First-principles data

crystal & symmetry & method & remark & surface energy [J/m²] \\
\hline
hexagonal Cd$_2$AgTlTe$_3$(11$\bar{2}$0) slab & P6$_3$/mmc & r²SCAN+rVV10 & - & 0.32 \\
tetragonal BiBa$_2$LiO(101) slab & P4/mmm & r²SCAN+rVV10 & - & 0.45 \\
monoclinic GaMnGdSrO$_6$(100) slab & P2$_1$ & r²SCAN+U & - & 1.46 \\
tetragonal AlMn$_6$Sb(113) slab & P4/mmm & DFT-r2SCAN & - & 1.28 \\
monoclinic Si$_2$B$_{11}$P(22$\bar{1}$) slab & Cm & DFT-r2SCAN & may be polar & 2.87 \\
tetragonal Zn$_2$Y$_7$H$_{10}$(107) slab & I4/mmm & DFT-PBEsol & - & 1.15 \\
tetragonal RhFe$_3$La$_2$Ge$_4$(001) slab & P$\bar{4}$m2 & DFT-r2SCAN & - & 1.26 \\
tetragonal Mn$_2$MgCa$_2$P$_2$O$_2$(106) slab & I4/mmm & DFT-r2SCAN & perhaps lowered by a distortion & 1.35 \\
rhombohedral Nb$_7$Mg$_9$O$_{24}$(01$\bar{1}$2) slab & R3 & DFT-r2SCAN & - & 1.25 \\
tetragonal CdCu$_3$As$_4$(110) slab & I$\bar{4}$2m & r²SCAN+rVV10 & perhaps lowered by a distortion & 0.32 \\
rhombohedral Ge$_2$V$_3$S$_6$(11$\bar{2}$0) slab & R$\bar{3}$ & DFT-r2SCAN & perhaps lowered by a distortion & 0.78 \\
orthorhombic V$_2$P(101) slab & Pnma & DFT-r2SCAN & - & 2.17 \\
hexagonal Ir$_2$FeB(0001) slab & P6$_3$/mmc & DFT-r2SCAN & - & 2.45 \\
LiNbO3-type NiPbO$_3$(11$\bar{2}$6) slab & - & DFT-r2SCAN & - & 1.18 \\
monoclinic BeNa$_2$O$_2$(101) slab & P2$_1$/c & DFT-r2SCAN & - & 0.76 \\
triclinic CdBr$_2$Cl$_3$(011) slab & P$\bar{1}$ & r²SCAN+rVV10 & - & 0.19 \\